{"formula": "H-terminated Si(111) (one H per surface Si atom)", "case": "reaction Si-H* + SiH2(NEt2)2 → Si-SiH2(NEt2)* + HNEt2 (ligand exchange on a hydrogen-ended surface), 1.15 nm² surface cell", "xc": "r2SCAN+rVV10", "remark": "not checked against measurements", "activation barrier (from the adsorbed state) [eV]": 1.05, "transition-state energy (relative to the separated reactants) [eV]": 0.50, "reverse barrier (from the adsorbed products) [eV]": 0.66, "overall barrier (largest rise from any state to a later one, desorption included) [eV]": 1.05}